Computed values

We ran HSE06 on Au4Ag3In2 (space group C2/m, No. 12) and found that its density of states within about 0.4 eV of the Fermi energy is 0.251 states/eV per atom. We ran HSE06 on Bi substituting for Sb in Mg2InSbO6 (space group R3) (25% Bi) and found that its unit cell dimension a is 5.260 Å, its lattice constant c is 14.14 Å, its mean distance between the dopant and its 6 nearest neighbours is 2.086 Å and its change in average atomic volume is 1.172 %. We ran r2SCAN-L on Sr3La3Si4 (space group C2, No. 5) and found that its density of states within about 0.4 eV of the Fermi energy is 0.643 states/eV per atom. When F substituting for O in CmO2 (space group Fm-3m) (1 in 16) is calculated with PBEsol, the unit cell dimension a is 5.381 Å, the mean distance between the dopant and its 4 nearest neighbours is 2.391 Å and the change in average atomic volume is 1.332 %.